Crystal	Space group	System	Method	Cell volume per atom [A^3/atom]
C5MoNb2Zr2	R-3m	+1.5% isotropic strain within the (11-20) plane	DFT (PBE)	12.0
ordered Ge0.4Si0.6	Imm2	-	PET-OMat-S (machine-learned potential)	21.6